Calculated properties

methylated amorphous SiO2 as a model for SiOCH, with 2.8 Si–CH3 nm⁻² and 1.4 OH nm⁻², reaction O-H* + HfCp2Me2 → O-Hf(C5H5)2Me* + CH4 (HfCp2Me2 = bis(cyclopentadienyl)dimethylhafnium), surface cell area 1.45 nm², p = 10 Pa by transition-state theory on rev-vdW-DF2//r2SCAN+rVV10 (remark: this method missed its lab check on sticking probabilities; one patch of a glass that a learned potential made; the slab may have a lower form) => Arrhenius activation energy of the reaction from the adsorbed state (250 °C) 0.36 eV, log10 of the rate constant of the reaction from the adsorbed state in s⁻¹ (250 °C) 7.6, log10 of the reverse rate constant in s⁻¹ (250 °C) -13.7, log10 of the reaction probability per collision (250 °C) -5.0